{"compound": "Sc₅IrIn₄ (110)", "space_group": "P4/mmm, no. 123", "system": "8.9 Å slab", "method": "GGA-PBEsol", "γ_surf [J/m^2]": 1.20}
{"compound": "MgO2", "space_group": "Pa-3", "system": "(110) surface, 3.4 Å film", "method": "r²SCAN", "γ_surf [J/m^2]": 1.55}